DFT results

* first transition state in the aqueous cleavage of the Ge-Ge bond of Ge(OGeH3)2(GeH3)-GeH3 (a cluster model of germanium under its native oxide) by HF, 3 further explicit waters, etchant at 1 mol/L, associative path; at this point: Ge-F forms and 2 H transfers: B3LYP-D4/C-PCM Ge-Ge bond distance (bond to the leaving group) 2.448 Å, magnitude of the imaginary frequency ν‡ 251 cm⁻¹, bond-forming Ge–F distance 2.231 Å, ∠(incoming group···central atom–leaving group) 80 deg
* second transition state of HF2⁻-induced Ge-Ge bond cleavage in the Ge cluster model Ge(OH)F2-GeH3 in aqueous solution, 3 further explicit waters, etchant at 1 mol/L, associative path; at this point: Ge-F forms and 3 H transfers: B3LYP-D4/C-PCM Ge-Ge bond distance (bond to the leaving group) 2.440 Å, magnitude of the imaginary frequency ν‡ 133 cm⁻¹, bond-forming Ge–F distance 2.231 Å, ∠(incoming group···central atom–leaving group) 81 deg
* the transition state in the aqueous cleavage of the Ge-Ge bond of GeH2(OH)-GeH3 (a cluster model of germanium) by acid hydrolysis with H3O⁺, 3 further explicit waters, etchant at 1 mol/L, direct path with no adduct; at this point: Ge-O forms, Ge-Ge breaks and H transfer: B3LYP-D4/C-PCM Ge-Ge bond distance (bond to the leaving group) 3.530 Å, magnitude of the imaginary frequency ν‡ 83 cm⁻¹, bond-forming Ge–O distance 1.869 Å, ∠(incoming group···central atom–leaving group) 160 deg